First-principles data

compound; system; functional; remark; result
conversion of adsorbed AlH(CH3)2F and adsorbed IrF5 into adsorbed Al(CH3)2F and adsorbed IrHF5 on Al/Ir-terminated IrAl(110); -; r2SCAN+rVV10//rev-vdW-DF2; "this method puts whole depositions too far uphill; a bond is so stretched that an adsorbate may be little more than its pieces"; reaction energy with each species adsorbed separately 0.97 eV
surface dissociation step CH3O* + * → HCHO* + H* on Co/Si-terminated CoSi2(110); -; RPBE//rev-vdW-DF2; not checked against measurements; reaction energy with each species adsorbed separately 0.33 eV
CHOH* → HCO* + H* on Ni(111); -; rev-vdW-DF2; not checked against measurements; reaction energy with each species adsorbed separately -0.49 eV
a-SiO2 with a surface OH coverage of 4.1 per nm²; "reaction [C2H3O2]* + Ru(dmbd)(CO)3 → [C2H3O2]Ru(dmbd)(CO)2* + CO (Ru(dmbd)(CO)3 = tricarbonyl(2,3-dimethylbutadiene)ruthenium) at a full inhibitor layer of acetic acid (bound by AcOH + OH* → C2H3O2* + H2O; 3.4 per nm²), simulation cell cross-section 1.45 nm²"; rev-vdW-DF2//r2SCAN+rVV10; "not checked against measurements; one patch of a glass that a learned potential made; the slab has a lower form"; "reaction energy from the separated reactants to the adsorbed products 0.67 eV; ΔE_rxn (separated reactants → separated products) 0.84 eV"
a-HfO2 with a surface OH coverage of 6.7 per nm²; "reaction O-[C4H12NSi]* + MoCl5 → O-MoCl4* + [C4H12NSi]Cl at a full inhibitor layer of bis(dimethylamino)dimethylsilane (bound by SiMe2(NMe2)2 + H* → SiC4H12N* + C2H7N; 1.7 per nm²), simulation cell cross-section 1.19 nm²"; optB88-vdW//r2SCAN+rVV10; "not checked against measurements; one patch of a glass that a learned potential made; other bonds change too"; "reaction energy from the separated reactants to the adsorbed products -1.30 eV; ΔE_rxn (separated reactants → separated products) -0.29 eV"
a-TiO2 with a surface OH coverage of 4.1 per nm²; reaction Ru(tmm)(CO)3 → Ru(tmm)(CO)2* + CO (Ru(tmm)(CO)3 = tricarbonyl(trimethylenemethane)ruthenium), simulation cell cross-section 1.46 nm²; r2SCAN+rVV10; "not checked against measurements; one patch of a glass that a learned potential made"; "reaction energy from the separated reactants to the adsorbed products 0.56 eV; ΔE_rxn (separated reactants → separated products) 0.86 eV; overall reaction energy, separated reactants to separated products (annealed surface) 0.73 eV; E_des of the gaseous product 0.29 eV"
Si22C22O33H66 model of organosilicate glass (SiCOH) with a methyl-to-silicon ratio of 1; reaction Si-CH3 + HCl → Si-Cl + CH4 of one molecule with one Si-CH3 bond, search over bonds of this kind, lowest result; rev-vdW-DF2 on r2SCAN+rVV10 geometries; "the same calculation in r2SCAN+rVV10 missed its lab check on reaction energies; the glass is a bond-switching model"; energy of reaction (referenced to the free gas and pristine glass, with the byproduct desorbed to the gas phase, negative when favorable) -1.18 eV
the reaction CH4* → CH3* + H* on Si-terminated PtSi(011) (axes b < a < c); -; r2SCAN+rVV10//rev-vdW-DF2; not checked against measurements; reaction energy with each species adsorbed separately -1.39 eV
clean (110) facet of W; "reaction [C4H10O3P]H* + Hf(OtBu)4 → [C4H10O3P]Hf(OtBu)3* + tBuOH (Hf(OtBu)4 = tetrakis(tert-butoxo)hafnium) at a full inhibitor layer of butylphosphonic acid (bound by BuPO3H2 → PC4H10O3* + ½ H2; 5.4 per nm²), less one molecule per cell,, simulation cell cross-section 1.48 nm²"; r2SCAN+rVV10; "not checked against measurements; a product has no bond to the surface, and might desorb; the reference layer relaxed to a lower form"; "reaction energy from the separated reactants to the adsorbed products -0.45 eV; ΔE_rxn (separated reactants → separated products) 0.25 eV"
reaction Ti(N(CH3)2)(Cp)* → Ti(Cp)* + N(CH3)2* on Si-terminated TiSi(210) (axes b < c < a); -; optB88-vdW//rev-vdW-DF2; this method puts whole depositions too far uphill; reaction energy with each species adsorbed separately 0.82 eV
surface reaction SiF3I* → SiF2I* + F* on the Ni-terminated δ-Ni2Si(100) surface (axes b < a < c); -; rev-vdW-DF2; "not checked against measurements; a bond is so stretched that an adsorbate may be little more than its pieces"; reaction energy with each species adsorbed separately -0.80 eV
surface reaction N(CH3)2* → CH3NCH2* + H* on the Si-terminated MnP-type RhSi(011) surface (axes b < a < c); -; RPBE//rev-vdW-DF2; not checked against measurements; reaction energy with each species adsorbed separately 0.61 eV
Re(0001) with 3.8 Cl/nm² on the terrace; etch step *ReO3 + *Cl → ReO3Cl(g) (the Re is an adatom, and takes Cl from the terrace), 1.05 nm^2 surface supercell; r2SCAN+rVV10; "not checked against measurements; other bonds change too"; "ΔE_rxn including desorption of the products 4.33 eV; reaction energy to the adsorbed products, before desorption 0.20 eV; desorption energy of the volatile product 4.14 eV; negative of the adsorption energy of the gaseous product in its most stable adsorbed form found 3.44 eV"
SiCl2I2* → SiClI2* + Cl* on the Mo/Si-terminated (110) surface of tetragonal MoSi2; -; optB88-vdW//rev-vdW-DF2; not checked against measurements; reaction energy with each species adsorbed separately -0.71 eV
Co(CH3N(CH2)CH2CH2N(CH3)CH3)Cl2* → CoCl2* + CH3N(CH2)CH2CH2N(CH3)CH3* over the Co/Si-terminated CoSi (100) surface; -; RPBE//rev-vdW-DF2; this method puts whole depositions too far uphill; reaction energy with each species adsorbed separately -0.62 eV
reaction C2* → 2 C* on Ru/Si-terminated CsCl-type RuSi(110); -; optB88-vdW//rev-vdW-DF2; not checked against measurements; reaction energy with each species adsorbed separately 0.14 eV